Simulation summary

Compound & Symmetry & Method & Result \\
\hline
Na₂AgMnBr₆ & P1, triclinic & r2SCAN+U+rVV10 & Ag 4d partial density of states at the Fermi level per eV per Ag atom 0.33; Mn 3d partial density of states at the Fermi level per eV per Mn atom 0.16; Br 4p partial density of states at the Fermi level per eV per Br atom 0.19 \\
SrPdPt2Si2 & P-3m1 & DFT (r2SCAN) & Sr 4d partial density of states at the Fermi level per eV per Sr atom 0.40; Pd 4d partial density of states at the Fermi level per eV per Pd atom 0.25; Pt 5d partial density of states at the Fermi level per eV per Pt atom 0.24; Si 3p partial density of states at the Fermi level per eV per Si atom 0.42 \\
HfPt5Sb & P4/mmm & DFT (r2SCAN) & C11 264 GPa; C12 177 GPa; C13 150 GPa; C33 275 GPa; C44 40.6 GPa; C66 110 GPa \\
Hg2Os2O7 & Fd-3m & hybrid DFT (HSE06) & theoretical bandgap energy 0.8 eV \\
NbMnNi14 & P4/mmm & DFT (r2SCAN) & μ_0M_s 0.73 T; spin polarization at the Fermi level -67 % \\
La₄AgAl & P4/mmm, tetragonal & DFT (r2SCAN) & shear elastic modulus 20.5 GPa; Young's modulus 51.7 GPa; Poisson ratio (ν) 0.26; mass density 6.07 g/cm3; incompressibility K 35.3 GPa; universal anisotropy index A^U 1.1 \\
CrAu₁₂Zn₃ & P4/mmm, tetragonal & DFT (r2SCAN) & ρλ product along the least favorable axis 12.5 ×10⁻¹⁶ Ω m²; spin polarisation of the current 6 % \\
Li₂CuHgCl₆ & P1, triclinic & hybrid DFT (HSE06) & theoretical bandgap energy 2.7 eV \\
Fe₅Sb(PO₄)₆ & P1, triclinic & r2SCAN+U shifted to the HSE06 gap & theoretical energy difference ΔE (absorption onset minus band gap) 0.52 eV; direct absorption edge (α = 10 μm⁻¹) 3.82 eV; α_direct at λ = 589 nm 0.00 per μm; ideal PCE at 0.5 μm absorber thickness (direct transitions only) 2.4 % \\
K₄(O₂)₆Cl & Im3̄, cubic & DFT (r2SCAN) & μ_0M_s 0.040 T \\
LiHoW₂O₈ & P2/c, monoclinic & DFT (r2SCAN) & effective hole mass parallel to b 2.4 m_e; hole eff. mass (11° from [101̄]) 3.0 m_e; effective mass of holes at 31° to the bc-plane normal 8.8 m_e \\
TaMo₅ & Cmmm, orthorhombic & DFT (r2SCAN) & principal EFG component Vzz at the Ta site -3.27 ×10²¹ V/m²; Ta quadrupolar asymmetry parameter ηQ 0.05; absolute value of the nuclear quadrupole coupling constant of tantalum 251 MHz; max. NQR freq. (Ta) 53.7 MHz \\
Cr₃CoRh₄ & I4/mmm, tetragonal & DFT (r2SCAN) & d(log moment)/d(log volume) 1.34; incompressibility K 193 GPa \\
BaSrMg₂In₂ & P3̄m1, trigonal & DFT (r2SCAN) & ΔEf -0.4 eV per atom \\
Bi2NiRhO8 & P2/m & r2SCAN+U & D(EF) 0.16 per eV per atom \\
YMgPd₂As₂ & P6₃/mmc, hexagonal & DFT (r2SCAN) & ⟨V_Bader⟩(Y) 15.4 Å³; ⟨V_Bader⟩(Mg) 5.7 Å³; ⟨V_Bader⟩(Pd) 21.8 Å³; ⟨V_Bader⟩(As) 22.4 Å³ \\